At the r²SCAN on r²SCAN+rVV10 geometries level, a Pca2_1 Hf0.5Zr0.5O2 (101) slab in vacuum (8 cation layers) (polar axis c, Hf and Zr in alternate planes, with 1 × (O replaced by N on the positive face and O replaced by F on the negative face) per 37 Å² cell) (remark: not checked against measurements; the bare film is only metastable) shows an energy change from the bare film (per pair of charges put on the faces, taking up HF and NH3 and giving off H2O, negative if favorable) of -0.264 eV.

At the HSE06 on r²SCAN+rVV10 geometries level, a vacuum-separated HfO2 (001) slab containing 6 cation planes and constructed from the tetragonal structure (space group P42/nmc) (indexed on a 3.6 × 3.6 × 5.2 Å cell, with 2 × (O added as a peroxide) on each face per 25 Å² cell) (remark: not checked against measurements; the bare film is only metastable; it may have no barrier to the lower form; only metastable) shows a ΔE_rxn for bare film + O2 → surface peroxide, per O added (negative if exothermic) of 0.558 eV and an IP − IP_bare (each from the bulk valence band edge and averaged over both faces) of 0.39 eV.

According to LDA on r²SCAN+rVV10 geometries, a vacuum-separated ZrO2 (110) slab containing 6 cation planes and constructed from the tetragonal structure (space group P42/nmc) (indexed on a 3.6 × 3.6 × 5.2 Å cell, with 4 H2O taken up on each face per 26 Å² cell) (remark: the same calculation in r2SCAN+rVV10 missed its lab check; the bare film is only metastable) has a [E(slab + n H2O) − E(bare slab) − n E(H2O)]/n of -1.650 eV.

According to r²SCAN+rVV10, a free-standing (110) film of 10 cation layers cut from rock salt (Fm-3m) GaN (2×2 cell, with 3 H2O taken up on each face per 50 Å² cell) (remark: this method missed its lab check; the film's outer layers changed phase; the bare film is only metastable) has a [E(slab + n H2O) − E(bare slab) − n E(H2O)]/n of -3.768 eV.